First-principles data

* gaseous InMe2(iBu)⁻, doublet, anion of: isobutyldimethylindium: ωB97X-D3(BJ) stockholder (Hirshfeld) charge on In 0.10 e, Hirshfeld partial charge on each Me ligand -0.36 e, Hirshfeld charge on the isobutyl ligand -0.38 e, Hirshfeld spin population ρ_spin(In) 0.74, Hirshfeld spin population ρ_spin of each coordinated methyl group 0.09, Hirshfeld spin population on the isobutyl ligand 0.09
* gaseous InMe2(OtBu)⁺, doublet, cation of: (tert-butoxo)dimethylindium: ωB97X-D3(BJ) stockholder (Hirshfeld) charge on In 0.75 e, Hirshfeld partial charge on each Me ligand -0.04 e, Hirshfeld charge on the tert-butoxide ligand 0.34 e, Hirshfeld spin population ρ_spin(In) 0.01, Hirshfeld spin population ρ_spin of each coordinated methyl group 0.01, Hirshfeld spin density on the OtBu ligand 0.97
* gaseous InMe(SH)⁻, singlet, anion of: methyl(sulfanyl)indium: ωB97X-D3(BJ) stockholder (Hirshfeld) charge on In -0.12 e, net Hirshfeld charge on the Me ligand -0.40 e, hydrosulphide ligand charge (Hirshfeld) -0.47 e
* gaseous InCl(NMe2)⁻, singlet, anion of: chloro(dimethylamido)indium: ωB97X-D3(BJ) stockholder (Hirshfeld) charge on In 0.01 e, stockholder (Hirshfeld) charge on Cl -0.50 e, partial charge of the N(CH₃)₂ ligand by Hirshfeld partitioning -0.51 e
* gaseous In(OSiH3), name: (siloxo)indium: ωB97X-D3(BJ) stockholder (Hirshfeld) charge on In 0.43 e, Hirshfeld charge on the siloxo ligand -0.43 e
* gaseous InMe2Et⁻, doublet, anion of: ethyldimethylindium: ωB97X-D3(BJ) stockholder (Hirshfeld) charge on In 0.09 e, Hirshfeld partial charge on each Me ligand -0.36 e, total Hirshfeld charge of the C₂H₅ ligand -0.37 e, Hirshfeld spin population ρ_spin(In) 0.75, Hirshfeld spin population ρ_spin of each coordinated methyl group 0.08, ethyl group Hirshfeld spin population 0.09
* gaseous InClBr2⁺, doublet, cation of: dibromochloroindium: ωB97X-D3(BJ) stockholder (Hirshfeld) charge on In 0.79 e, stockholder (Hirshfeld) charge on Cl -0.06 e, Hirshfeld partial charge on each bromine atom 0.14 e, Hirshfeld spin population ρ_spin(In) 0.01, Hirshfeld spin population ρ_spin(Cl) 0.00, Hirshfeld spin population ρ_spin of each Br 0.49
* gaseous InBr3(NCMe), name: (acetonitrile)tribromoindium: ωB97X-D3(BJ) stockholder (Hirshfeld) charge on In 0.48 e, Hirshfeld partial charge on each bromine atom -0.25 e, Hirshfeld charge on the acetonitrile ligand 0.26 e
* gaseous In(NHMe)⁻, doublet, anion of: (methylamido)indium: ωB97X-D3(BJ) (remark: more diffuse functions might bind the anion more) stockholder (Hirshfeld) charge on In -0.52 e, Hirshfeld charge on the methylamido ligand -0.48 e, Hirshfeld spin population ρ_spin(In) 0.91, Hirshfeld spin population on the methylamido ligand 0.09
* gaseous InH2Et⁻, doublet, anion of: ethyldihydridoindium: ωB97X-D3(BJ) stockholder (Hirshfeld) charge on In -0.14 e, Hirshfeld atomic charge of each terminal H bound to the In centre -0.23 e, total Hirshfeld charge of the C₂H₅ ligand -0.40 e, Hirshfeld spin population ρ_spin(In) 0.80, Hirshfeld spin population of each monatomic H ligand on the central In 0.05, ethyl group Hirshfeld spin population 0.10
* gaseous InMe2(NMe3)⁻, singlet, anion of: dimethyl(trimethylamine)indium: ωB97X-D3(BJ) stockholder (Hirshfeld) charge on In -0.16 e, Hirshfeld partial charge on each Me ligand -0.42 e, Hirshfeld charge on the trimethylamine ligand 0.00 e
* gaseous InH3(NHMe2)⁺, doublet, in loosely held pieces, cation of: (dimethylamine)trihydridoindium: ωB97X-D3(BJ) stockholder (Hirshfeld) charge on In 0.44 e, Hirshfeld spin population ρ_spin(In) 0.74
* gaseous In(dmp)⁺, doublet, cation of: (3-dimethylaminopropyl)indium: ωB97X-D3(BJ) stockholder (Hirshfeld) charge on In 0.56 e, Hirshfeld charge on the 3-dimethylaminopropyl ligand 0.43 e, Hirshfeld spin population ρ_spin(In) 0.50, Hirshfeld spin population on the 3-dimethylaminopropyl ligand 0.50
* gaseous InCl3(OH2)⁺, doublet, cation of: aquatrichloroindium: ωB97X-D3(BJ) stockholder (Hirshfeld) charge on In 0.74 e, lowest Cl Hirshfeld atomic charge -0.12 e, maximum Cl partial atomic charge (Hirshfeld) 0.04 e, Hirshfeld charge on the aqua ligand 0.31 e, Hirshfeld spin population ρ_spin(In) 0.01, lowest Hirshfeld atomic spin density among the Cl atoms 0.00
* gaseous InMe2(AsH3)⁻, singlet, anion of: (arsine)dimethylindium: ωB97X-D3(BJ) stockholder (Hirshfeld) charge on In -0.15 e, Hirshfeld partial charge on each Me ligand -0.41 e, Hirshfeld charge on the arsine ligand -0.03 e
* gaseous In(OH)2⁻, singlet, anion of: dihydroxoindium: ωB97X-D3(BJ) stockholder (Hirshfeld) charge on In -0.06 e, lowest Hirshfeld group charge among the hydroxyl ligands -0.48 e, most positive Hirshfeld partial charge on a single hydroxide ligand -0.46 e